Simulation summary

Compound	Space group	Method	Calculated maximum gap around the Fermi energy [eV]	Calculated highest occupied to lowest unoccupied eigenvalue gap [eV]
Ge3Si11	R3m	GFN1-xTB (tight binding)	0.474	0.474